- interstitial H in amorphous In-Mg-O with an In/Mg atomic ratio of 5/1, 145-atom supercell, sample 6, E$_{F}$ at the CBM, referenced to ½H$_{2}$: DD-PBE0 (remark: a learned potential made the glass; not checked against measurements) lowest defect formation energy over all sites, charge state +1 -1.37 eV, E$_{form}$ at the most stable site (q = -1, hydride only for q = -1) 0.90 eV